First-principles data

* low-density amorphous structure of InGaZnO$_{4}$ at 5.24 grams per cubic centimetre, In atom (with a share of the trapped electrons; neighbours O at 2.12, 2.14, 2.39 and 2.43 Å; nearest metal Ga at 2.64 Å; 1.92 Å from the defect) at an O vacancy (charge 0; the missing O was bonded to 1 In, 1 Ga and 2 Zn; nearest metals Ga at 1.5 Å, In at 1.9 Å, Zn at 2.4 Å, Zn at 2.5 Å and Zn at 3.6 Å): HSE06 on r2SCAN geometries (remark: such values missed their lab check, which had only other elements; a learned potential made the glass) indium-115 quadrupolar coupling C_Q -388 MHz, quadrupole asymmetry parameter η 0.53
* hydroxylated α-cristobalite SiO$_{2}$(101) surface with a single-silanol density of 4.9 OH/nm², etch step (*O)3Si(OH) + HF(g) + H2O(g) → (*O)2SiF(OH) + *OH + H2O(g) (HF breaking the Si-O back bond, with H2O as the proton's relay), cell area 1.63 nm²: rev-vdW-DF2//r2SCAN+rVV10 (remark: not checked against measurements) total adsorption energy of both molecules before reaction, negative if bound -1.27 eV, energy of reaction between the separated reactants and the separated products 0.10 eV, minimum ΔE$_{rxn}$ over the sites sampled (separated reactants → separated products) -0.40 eV, reaction energy to the adsorbed products, referenced to the separated reactants, excluding desorption -0.37 eV
* clean (0001) surface of ruthenium, surface Ru atom (bonded to 9 Ru, and to W of the adsorbate; 0.1 Å above the adsorbate-free surface's top heavy atom) beside reacted WCl5 (split into Cl3W (on Ru) and 2 × Cl (on Ru)), surface coverage 0.99 nm⁻²: RPBE ΔSCF on r2SCAN+rVV10 geometries (remark: its lab check passed, but had no case like this; other products may be lower) Ru 3d5/2 core-level binding energy relative to E$_{F}$ (calibrated against one experimental peak) 279.96 eV, Ru 3d5/2 binding energy shift relative to the substrate peak -0.04 eV
* a free-standing (101) film of 8 cation layers cut from polar orthorhombic (Pca21) HfO2, polar axis c, 1×2 cell, with 1 × (F⁻ added on the positive face and O replaced by F on the negative face) per 73 Å² cell: r2SCAN+rVV10 (remark: not checked against measurements) cation interlayer distance d_7,8, counted from the positive polar face 1.617 Å